Calculated properties

HSE06 run on Ga2SiO5 [Pnma] finished: calculated smallest valence-to-conduction band separation at the same k-point = 5.53 eV
HSE06 run on ordered WTe0.5SeS0.5 [P3m1] finished: calculated smallest valence-to-conduction band separation at the same k-point = 1.89 eV, calculated Eg (with SOC) = 1.04 eV
HSE06+D3 run on Ge2As2S6ClF [P3] finished: calculated smallest valence-to-conduction band separation at the same k-point = 3.37 eV, calculated Eg (with SOC) = 3.31 eV, volumetric mass density = 3.09 g/cc, ΔE vs. competing phases = 41 meV per atom
HSE06 run on LiBiO3 [Pnna] finished: calculated smallest valence-to-conduction band separation at the same k-point = 2.45 eV, calculated Eg (with SOC) = 2.49 eV, volumetric mass density = 7.24 g/cc, ΔE vs. competing phases = 27 meV per atom; vs observed: LiBiO3 (Pccn): optical gap = 1.8 eV (diffuse reflectance), optical gap = 1.7 eV (diffuse reflectance)
HSE06 run on CuSiB6 [Cmce] finished: calculated smallest valence-to-conduction band separation at the same k-point = 2.04 eV, volumetric mass density = 3.67 g/cc, ΔE vs. competing phases = 36 meV per atom
HSE06 run on BeScB3O7 [C222_1] finished: calculated smallest valence-to-conduction band separation at the same k-point = 6.34 eV, volumetric mass density = 3.43 g/cc, ΔE vs. competing phases = 36 meV per atom
HSE06 run on Ba2SrBeO4 [C2/c] finished: calculated smallest valence-to-conduction band separation at the same k-point = 4.40 eV
HSE06 run on LiMgCdAlS4 [Pc] finished: calculated smallest valence-to-conduction band separation at the same k-point = 4.03 eV